Computed values

DFT-HSE06 run on Rb2Sn3O7 (space group Pnma) finished: calculated Eg^dir = 3.45 eV, calculated energy gap including spin-orbit interaction = 3.45 eV, theoretical density = 5.97 g/cm^3, formation energy with respect to competing phases = -31 meV atom⁻¹